Simulation summary

When HfNi3 [Pm-3m] is calculated with r²SCAN, the net magnetic moment μ is 0.00 Bohr magnetons per atom.

We ran r²SCAN on chromium carbodiimide (Cr2(CN2)3) [R-3c] (remark: the magnetic order is undecided) and found that its net magnetic moment μ is 0.55 Bohr magnetons per atom.